Crystal; Space group; Theory; Onset of direct absorption at 1 per μm [eV]; Theoretical onset above band gap [eV]; Onset of direct absorption at 10 per μm [eV]; Direct absorption at 589 nm [per μm]; Efficiency of an ideal solar cell 0.5 μm thick by direct absorption [%]
CsKCrO4 (cesium potassium chromium oxide); P21/m, no. 11; r2SCAN shifted to the HSE06 gap; 4.68; 0.02; 4.75; 0.00; 0.0
Zn3Co3As4O16; P21/c, no. 14; r2SCAN+U shifted to the HSE06 gap; 4.30; 0.59; 5.20; 0.00; 0.0
SrAlNbO5 (strontium aluminum niobium oxide); C2/c, no. 15; r2SCAN shifted to the HSE06 gap; 4.94; 0.21; 5.25; 0.00; 0.0
Rb6Br5F; C2/m; r2SCAN+rVV10 shifted to the HSE06 gap; 5.49; 0.03; 6.49; 0.00; 0.0
SrBiO5N; Cm, no. 8; r2SCAN shifted to the HSE06 gap; 3.51; 0.24; 5.17; 0.00; 1.1
K2SrThSe4; P2/m; r2SCAN+rVV10 shifted to the HSE06 gap; 3.45; 0.70; 3.69; 0.00; 2.2
Rb4La3CeSe8 (rubidium lanthanum cerium selenide); R-3m, no. 166; r2SCAN+rVV10 shifted to the HSE06 gap; 4.71; 1.73; 4.87; 0.00; 1.1
PbCd3Cl8 (lead cadmium chloride); R-3m, no. 166; r2SCAN+rVV10 shifted to the HSE06 gap; 5.00; 0.97; 5.59; 0.00; 0.0
SbO5S; P-1, no. 2; r2SCAN shifted to the HSE06 gap; 3.19; 0.09; 3.31; 0.00; 2.8
CsAlTiO4 (cesium aluminum titanium oxide); Imm2, no. 44; r2SCAN shifted to the HSE06 gap; 5.88; 0.08; 6.09; 0.00; 0.0
KTlWS4 (potassium thallium tungsten sulfide); P21/m, no. 11; r2SCAN+rVV10 shifted to the HSE06 gap; 2.91; 0.27; 3.09; 0.00; 5.2
ordered Sn0.5Ge0.5Cl2; C2/m, no. 12; r2SCAN+rVV10 shifted to the HSE06 gap; 3.54; 0.34; 4.23; 0.00; 1.0
SrFeIO6; P312; r2SCAN shifted to the HSE06 gap; 3.52; 0.10; 4.96; 0.00; 0.9
Ga3Cl7 (gallium chloride); Pna21, no. 33; r2SCAN+rVV10 shifted to the HSE06 gap; 5.26; 0.20; 5.36; 0.00; 0.0
LaWO4Br; C2/m; r2SCAN shifted to the HSE06 gap; 4.58; 0.83; 5.13; 0.00; 0.0
Rh2Li2GeO6; C2/m, no. 12; r2SCAN shifted to the HSE06 gap; 3.89; 0.17; 4.05; 0.00; 0.1